Computed values

Cs₂RbTaS₂Se₂ (P2)
functional: r2SCAN
electron effective mass: 0.99 mₑ

FeS₆F₂ (P-1), ferromagnetically ordered
functional: r²SCAN+rVV10
electron effective mass: 1.41 mₑ

Pb₂Hg₆Se₄Te₃S (Fmm2), using the Pb₂Cd₆Se₄Te₃S cell parameters
functional: PBEsol
remark: doubtful
electron effective mass: 0.20 mₑ

Tl₂MnSiS₄ (I-42m), using the Tl₂MnSiSe₄ cell parameters
functional: r²SCAN+rVV10
electron effective mass: 0.34 mₑ

C12H14Cl4N4O2Pt (P-1)
functional: rVV10
electron effective mass: 2.82 mₑ

NaBa2Sr2B3N6 (Fmmm)
functional: rev-vdW-DF2
electron effective mass: 0.37 mₑ

Be2Si2PAs3 (C2)
functional: PBEsol
electron effective mass: 0.35 mₑ

WMo₃S₆Se₂ (Imm2), [001]–[100] shear strain: +5.4%
functional: rev-vdW-DF2
remark: doubtful
electron effective mass: 0.68 mₑ

Ba₃SrPd₄Te₄ (C2), under biaxial strain of +1.5% in the (010) plane
functional: r2SCAN
remark: doubtful: the gap is so narrow that the bands may be inverted
electron effective mass: 0.16 mₑ

LaTaO4 (I41/a), at 20 GPa
functional: PBEsol
electron effective mass: 1.69 mₑ

Y3NbO7 (Cmcm)
functional: r²SCAN+D3(BJ)
remark: doubtful
electron effective mass: 2.00 mₑ

Li₂AuTaSe₂S₂ (Fmm2)
functional: HSE06
electron effective mass: 0.37 mₑ

C₂₀H₁₆Br₂ (P-1)
functional: rVV10
remark: doubtful
electron effective mass: 1.55 mₑ

carbon diselenide (CSe₂) (P4₂/mnm), 2 GPa
functional: LDA
electron effective mass: 0.52 mₑ

MgSn₃O₄ (I4mm)
functional: HSE06+D3(BJ)
electron effective mass: 0.32 mₑ

SrZrN₂ (I-42d)
functional: HSE06
electron effective mass: 0.51 mₑ